Compound  Symmetry  Case  Theory  Result
mercurous tellurite (Hg2TeO3)  #28  P = 2 GPa  r2SCAN+D3(BJ)  distance from oxygen to the furthest atom in its first coordination sphere 2.214 Å; relative volume variation -8.757 %
ZnNi2O4  #74  -1.5% uniaxial strain parallel to [100]  DFT (PBEsol)  distance from oxygen to the furthest atom in its first coordination sphere 2.043 Å; average strain perpendicular to the loading direction 0.578 %